Calculated properties

crystal; space group; case; method; E_vac − E_CBM [eV]
tetragonal PaCl4; I41/amd, #141; (1 0 1) surface plane, Cl-terminated, with Cl and 2 Cl beneath, from the bulk band edges; r²SCAN+rVV10; 5.0